First-principles data

Calculations on the band of the bend of OH bonded to Si (mixed with the Si-O stretch of OH bonded to Si; motion of the slab's own bonds; the higher in wavenumber of 2 such; one mode per cell) at the reacting site after the step O-HfCl3* + H2O2 → O-HfCl2(OOH)* + HCl (earlier: HfCl4 binds at O-H and loses Cl as HCl) on hydroxylated (101) face of α-cristobalite SiO$_2$ with 4.9 OH nm⁻² present as single silanols (1.6 nm² cell) with r2SCAN+rVV10 (remark: the product may have lower forms) yield a share of the named motion in the band of 41 %.

Calculations on one HF molecule on free-standing monolayer h-BN with a 13-atom hole (the three rings about one B) whose 9 rim atoms each carry one H with rev-vdW-DF2 on r2SCAN+rVV10 geometries (remark: r2SCAN+rVV10 missed its lab check on the few such cases measured) yield an adsorption energy (in its physisorption well, negative if bound) of -0.300 eV.